Simulation summary

Crystal, Space group, Theory, Result
NaLu2OF5, "P1, No. 1", r²SCAN, ρ_calc 7.74 g/cm3; E_compound − E_competing phases 48 meV per atom; cohesion energy 5.86 eV/atom
RbTi2OTe2, P4/mmm, r²SCAN+rVV10, ρ_calc 5.21 g/cm3; E_compound − E_competing phases -48 meV per atom; cohesion energy 4.79 eV/atom; D(EF) 0.30 per eV per atom
Y3Sc3RuPd2, "P-62m, No. 189", PBE, ρ_calc 5.81 g/cm3; cohesion energy 4.92 eV/atom; D(EF) 1.48 per eV per atom
YNiP, "P63/mmc, No. 194", r²SCAN, ρ_calc 5.87 g/cm3; cohesion energy 5.39 eV/atom; D(EF) 0.47 per eV per atom